Calculated properties

formula  symmetry  method  total magnetic moment per atom [Bohr magnetons per atom]
Ti$_{2}$Ga$_{5}$Ge  P4/mmm, no. 123  DFT (r2SCAN)  0.00
RuIr$_{3}$  R$\bar{3}$m, no. 166  DFT (r2SCAN)  0.00